Task: estimate the r2SCAN with semicore states result for an O atom (bonded to 3 Ga at 1.90 to 1.92 Å) in melt-quenched amorphous InGaZnO4 (quench rate 3 K/ps) (quenched sample no. 2, free of defects) (remark: such values missed their lab check; a learned potential made the glass).
Answer: C_Q(¹⁷O) 6.30 MHz